Computed values

According to HISS, Zr7C3N4 (space group Cm) has a density of states within about 0.4 eV of the Fermi level of 0.175 states/eV per atom. According to optB86b-vdW, spinel Ni3S4 has a density of states within about 0.4 eV of the Fermi level of 0.631 states/eV per atom. According to SOGGA, W substituting for Ti in TiS (space group P-6m2) (1 in 18) has a density of states within about 0.4 eV of the Fermi level of 0.384 states/eV per atom. According to MVS, Pt replacing Ir in A15 IrV3 (space group Pm-3n) (1 in 8) has a density of states within about 0.4 eV of the Fermi level of 0.780 states/eV per atom.